First-principles data

According to hybrid DFT (HSE06), NpI₃ (P6₃/m, #176) (remark: not the ground state) has a maximum local spin moment of 3.984 μ_B.

According to DFT-PBEsol, RbLiMoO₄ (P31c, #159) (remark: doubtful) has a hole eff. mass (directional harmonic avg.) of 3.659 m_0.

At the DFT-PBEsol level, FeBi₂ (I4/mcm, #140) (up-up-down-down magnetic structure) (remark: doubtful) shows a relative energy ΔE (FM start = 0) of 110.3 meV per Fe atom.

According to DFT (r2SCAN), CoAg (R-3m) (at 8 GPa) has a density of states within about 0.2 eV of the Fermi energy of 0.495 states/eV per atom, an average vF of 5.695 10⁵ m/s, a spin polarisation near the Fermi level of -50.19 %, a maximum local spin moment of 2.024 μ_B and an orbital magnetic moment μL of the most magnetic species of 0.094 μ_B.

At the hybrid DFT (HSE06) level, SnSeTe (C2/m) (remark: doubtful: the average over energy may be far from the value at the Fermi level itself, and can even change the other way) shows a density of states within about 0.2 eV of the Fermi energy of 0.290 states/eV per atom.

According to DFT-PBEsol, CaYCu₄ (F-43m, #216) has a ν (Hill average) of 0.322, a longitudinal sound velocity vl (polycrystalline) of 4.512 km s⁻¹, a polycrystalline transverse sound velocity of 2.313 km s⁻¹ and a Debye temperature from elastic constants of 302.9 K.

According to DFT-PBEsol, KTl2TaSe4 (I-42m) (on the lattice of RbTl2TaSe4) has a C13 of 6.93 GPa, a C33 of 22.87 GPa, a C44 of 2.28 GPa, a ν (Hill average) of 0.381, a longitudinal sound velocity vl (polycrystalline) of 1.935 km s⁻¹ and a polycrystalline transverse sound velocity of 0.850 km s⁻¹.

According to AM05, Sc₅PdAl₄ (P4/mmm, #123) (remark: doubtful: it includes the strain energy of another functional's geometry) has a formation enthalpy of -0.54 eV/atom.

According to DFT-PBEsol, Ni₃Cu₆Sn₂Bi (P3m1, #156) has a density of states within about 0.4 eV of the Fermi energy of 0.400 states/eV per atom.

At the DFT-PBEsol level, Ca₃MgC₄N₈ (R-3m, #166) shows a lowest q = 0 optical phonon frequency ν_opt (minus sign if imaginary) of 103.5 1/cm.

According to AM05, Cs₂KVBr₆ (Fm-3m, #225) has a spin polarisation near the Fermi level of 100 % and a maximum local spin moment of 2.046 μ_B.

At the PBEsol+SOC level, V6PdGa (Pm-3) shows a total magnetic moment per atom of 0.07 μB per atom.

According to DFT (LDA), Pb₄S₃ (R-3m, #166) (remark: doubtful: it includes the strain energy of another functional's geometry) has a formation enthalpy of -0.39 eV/atom.

At the mBEEF level, PdNi2InSb (P3m1) shows a volume of 16.1 Å³/atom.

At the DFT-PBEsol level, Tl₂VSCl₅ (I4mm, #107) (+2% (001) biaxial strain) shows a volume of 24.3 Å³/atom.

According to hybrid DFT (HSE06), Au₂ScInS₄ (P222₁, #17) (cell parameters taken from Ag₂ScInS₄) has an average nearest-neighbor distance of 2.378 Å and a mean distance between the gold site and the 4 closest atoms of 2.686 Å.

At the DFT (r2SCAN) level, La₂OsCuSi₄ (Amm2, #38) shows a density of states within about 0.2 eV of the Fermi energy of 0.439 states/eV per atom.

According to DFT-PBEsol, CoPtAgCu (Pmm2, #25) has a ν (Hill average) of 0.367, a longitudinal sound velocity vl (polycrystalline) of 4.434 km s⁻¹, a polycrystalline transverse sound velocity of 2.031 km s⁻¹ and a Debye temperature from elastic constants of 285.4 K.

At the r2SCAN+rVV10 level, Sn2Hg2SeTe3 (P3m1) shows a formation enthalpy of -0.03 eV/atom.

According to DFT-PBEsol, LuPdAl (Pnma, #62) has a volume of 18.5 Å³/atom.

At the MS2 level, Pb₂FeNbO₆ (Fm-3m, #225) (cell parameters taken from Pb₂AlNbO₆) shows a total magnetic moment per atom of 0.10 μB per atom.

According to hybrid DFT (HSE06), PdO2F (C2221) has a computed bandgap energy of 0.00 eV.

According to hybrid DFT (HSE06), RuPt₆Ag₃ (P3m1, #156) (cell parameters taken from RuCo₆Ag₃) has a density of states within about 0.2 eV of the Fermi energy of 0.624 states/eV per atom.

According to PET-OMAD-S (machine-learned potential), As₉Se₄S₂ (P-1, #2) has a formation enthalpy of -0.05 eV/atom.